Computed values

According to r2SCAN+rVV10, a dilute Mn solute in β-HgS in F-43m (remark: it replaces Hg; with a chemical potential of -0.4 eV for the replaced atom) has a ΔH_sol (elemental solute reference) of -2.08 eV.
At the r2SCAN meta-GGA level, Mn at infinite dilution in alpha-ZrSi in No. 62 (remark: it replaces Zr; with a chemical potential of -1.95 eV for the replaced atom) shows a ΔH_sol (elemental solute reference) of 0.49 eV.
According to r2SCAN meta-GGA, a dilute substitutional nitrogen impurity at the selenium site in Ir₃Se₈ in No. 148 (remark: with a chemical potential of -0.08 eV for the replaced atom) has a ΔH_sol (elemental solute reference) of 2.74 eV.
According to r2SCAN meta-GGA, Sc at infinite dilution in Ca₂RuO₄ in No. 14 (remark: it replaces Ru; with a chemical potential of -0.4 eV for the replaced atom) has a ΔH_sol (elemental solute reference) of -7.02 eV.
At the r2SCAN meta-GGA level, a dilute substitutional oxygen impurity at the sulfur site in Cu₂GeS₃ in No. 44 (remark: with a chemical potential of -0.6 eV for the replaced atom) shows a ΔH_sol (elemental solute reference) of -1.41 eV.
According to r2SCAN meta-GGA, a dilute substitutional magnesium impurity at the tungsten site in hexagonal WC (remark: with a chemical potential of -0.35 eV for the replaced atom) has a ΔH_sol (elemental solute reference) of 3.65 eV.
At the r2SCAN meta-GGA level, a dilute Co solute in CrB-type VB in Cmcm (remark: it replaces V; with a chemical potential of -1.21 eV for the replaced atom) shows a ΔH_sol (elemental solute reference) of 1.01 eV.
According to r2SCAN meta-GGA, In at infinite dilution in Re₃As₇ in No. 229 (remark: it replaces As; with a chemical potential of 0.0 eV for the replaced atom) has a ΔH_sol (elemental solute reference) of -0.77 eV.
At the r2SCAN meta-GGA level, Ba at infinite dilution in ScAg₂Al in No. 225 (remark: it replaces Sc; with a chemical potential of -1.0 eV for the replaced atom) shows a ΔH_sol (elemental solute reference) of 1.43 eV.
According to r2SCAN meta-GGA, Cu at infinite dilution in Ti₂Ag in No. 139 (remark: it replaces Ag; with a chemical potential of -0.13 eV for the replaced atom) has a ΔH_sol (elemental solute reference) of -0.11 eV.
According to r2SCAN meta-GGA, Ga at infinite dilution in EuZn₂Ge₂ in No. 129 (remark: it replaces Ge; with a chemical potential of -0.06 eV for the replaced atom) has a ΔH_sol (elemental solute reference) of -0.30 eV.
According to r2SCAN+rVV10, Ta at infinite dilution in 1T-PtTe₂ (remark: it replaces Pt; with a chemical potential of -1.28 eV for the replaced atom) has a ΔH_sol (elemental solute reference) of 0.17 eV.
At the r2SCAN meta-GGA level, Sb at infinite dilution in SrPtGe in No. 198 (remark: it replaces Ge; with a chemical potential of -1.19 eV for the replaced atom) shows a ΔH_sol (elemental solute reference) of -1.19 eV.
According to r2SCAN meta-GGA, a dilute Al solute in YB6 in Pm-3m (remark: it replaces Y; with a chemical potential of -3.23 eV for the replaced atom) has a ΔH_sol (elemental solute reference) of 1.56 eV.
According to r2SCAN meta-GGA, Se at infinite dilution in rock-salt HfN in No. 225 (remark: it replaces N; with a chemical potential of -3.23 eV for the replaced atom) has a ΔH_sol (elemental solute reference) of 1.96 eV.
According to r2SCAN meta-GGA, Cu at infinite dilution in cubic perovskite SrNbO₃ (remark: it replaces Nb; with a chemical potential of -0.12 eV for the replaced atom) has a ΔH_sol (elemental solute reference) of 2.53 eV.
At the r2SCAN meta-GGA level, Ru at infinite dilution in Ti₂GeSi₃ in No. 59 (remark: it replaces Si; with a chemical potential of -0.05 eV for the replaced atom) shows a ΔH_sol (elemental solute reference) of -0.26 eV.
At the r2SCAN meta-GGA level, Sr at infinite dilution in CsCl-type CoGa (remark: it replaces Ga; with a chemical potential of -0.38 eV for the replaced atom) shows a ΔH_sol (elemental solute reference) of 4.00 eV.
According to r2SCAN meta-GGA, Sb at infinite dilution in Rh₄Si₅ in No. 11 (remark: it replaces Si; with a chemical potential of -0.1 eV for the replaced atom) has a ΔH_sol (elemental solute reference) of 0.95 eV.
At the r2SCAN meta-GGA level, a dilute Sb solute in MnGe in P213 (remark: it replaces Ge; with a chemical potential of 0.0 eV for the replaced atom) shows a ΔH_sol (elemental solute reference) of 0.63 eV.
At the r2SCAN meta-GGA level, S at infinite dilution in ScPtZn in No. 63 (remark: it replaces Pt; with a chemical potential of -2.18 eV for the replaced atom) shows a ΔH_sol (elemental solute reference) of -1.91 eV.
According to r2SCAN meta-GGA, Se at infinite dilution in tetragonal YSi₂ (remark: it replaces Si; with a chemical potential of 0.0 eV for the replaced atom) has a ΔH_sol (elemental solute reference) of 0.15 eV.
According to r2SCAN meta-GGA, a dilute Nb solute on Ti's site in ε-Ti2N in P42/mnm (remark: with a chemical potential of -0.37 eV for the replaced atom) has a ΔH_sol (elemental solute reference) of 0.32 eV.
According to r2SCAN meta-GGA, Zr at infinite dilution in L12 ScAl₃ (remark: it replaces Sc; with a chemical potential of -1.92 eV for the replaced atom) has a ΔH_sol (elemental solute reference) of -2.11 eV.
According to r2SCAN meta-GGA, Co at infinite dilution in ZrAl₈C₇ in No. 166 (remark: it replaces Al; with a chemical potential of -0.39 eV for the replaced atom) has a ΔH_sol (elemental solute reference) of 1.79 eV.
At the r2SCAN meta-GGA level, a dilute Ta solute in Nb5Te4 in I4/m (remark: it replaces Nb; with a chemical potential of 0.0 eV for the replaced atom) shows a ΔH_sol (elemental solute reference) of 0.21 eV.
At the r2SCAN meta-GGA level, a dilute Cu solute in W2C in Pbcn (remark: it replaces W; with a chemical potential of 0.0 eV for the replaced atom) shows a ΔH_sol (elemental solute reference) of 1.35 eV.
According to r2SCAN meta-GGA, As at infinite dilution in LaMnSi₂ in No. 63 (remark: it replaces Si; with a chemical potential of -0.33 eV for the replaced atom) has a ΔH_sol (elemental solute reference) of -0.80 eV.
According to r2SCAN meta-GGA, Fe at infinite dilution in ScV₂Al₂₀ in No. 227 (remark: it replaces Al; with a chemical potential of 0.0 eV for the replaced atom) has a ΔH_sol (elemental solute reference) of -0.41 eV.
At the r2SCAN meta-GGA level, a dilute Zn solute in Pd2Si in P-62m (remark: it replaces Si; with a chemical potential of -1.28 eV for the replaced atom) shows a ΔH_sol (elemental solute reference) of -0.83 eV.
According to r2SCAN meta-GGA, a dilute C solute on Se's site in stannite Cu2HgSnSe4 in I-42m (remark: with a chemical potential of -0.53 eV for the replaced atom) has a ΔH_sol (elemental solute reference) of 3.61 eV.
According to r2SCAN meta-GGA, Pd at infinite dilution in Hf₂AlSi₂ in No. 71 (remark: it replaces Al; with a chemical potential of -0.01 eV for the replaced atom) has a ΔH_sol (elemental solute reference) of -1.85 eV.